With G0W0 from r2SCAN + r2SCAN+rVV10 relaxation energies, we obtain for the point defect Al<sub>i</sub> in wurtzite cadmium sulphide (remark: a lower state may be missing; the guest may have taken a host atom's site; an unsure finite-size correction; a charge may not be stable; not converged with the cell's size; not checked against measurements) a trap level E<sub>t</sub> − E<sub>v</sub> (2+/3+) of 1.61 eV.

With DFT-HSE06, we obtain for the point defect V<sub>Hf</sub> in hafnia (space group Pca2<sub>1</sub>) (net magnetization 1 μB (q = -1), 0 μB (q = -2)) a trap level E<sub>t</sub> − E<sub>v</sub> (2−/−) of 1.89 eV and a trap depth E<sub>c</sub> − E<sub>t</sub> (2−/−) of 4.19 eV.

Calculations on the point defect Ag<sub>Sn</sub> in rutile stannic oxide (ground-state structure at each charge state q) with DFT-r2SCAN (remark: not checked against measurements) yield a trap level E<sub>t</sub> − E<sub>v</sub> (−/0) of 0.88 eV, a pressure coefficient of the (0/-1) transition level relative to the valence band maximum of 29 meV/GPa and a pressure coefficient of E<sub>C</sub> − ε(0/-1) of 24 meV/GPa.

Calculations on monolayer puckered SnSe (free-standing) containing Bi_Se with r2SCAN+rVV10 (remark: such values missed their lab check) yield a trap level E<sub>t</sub> − E<sub>v</sub> (0/+) of 0.20 eV, a trap depth E<sub>c</sub> − E<sub>t</sub> (0/+) of 1.19 eV, a (+1/0) transition level referenced to vacuum of -4.46 eV, a trap level E<sub>t</sub> − E<sub>v</sub> (−/0) of 0.53 eV, a trap depth E<sub>c</sub> − E<sub>t</sub> (−/0) of 0.86 eV and a (0/-1) transition level referenced to vacuum of -4.12 eV.